Simulation summary

r2SCAN run on Tm4Ni2InGe4 (C2/m) finished: density = 9.55 g/cm3, formation energy with respect to competing phases = -20 meV atom⁻¹, total density of states (TDOS) at EF = 0.28 per eV per atom